Computed values

Q: What does r2SCAN give for Co at the Σ9 symmetric tilt grain boundary with [1-10] tilt axis and (221) habit plane in fcc Rh (substituting for Rh 1.7 Å from the boundary plane, one solute atom per 0.87 nm²) (remark: this method missed its lab check)?
A: The segregation energy from a substitutional site in bulk Rh (negative if bound) is 0.00 eV.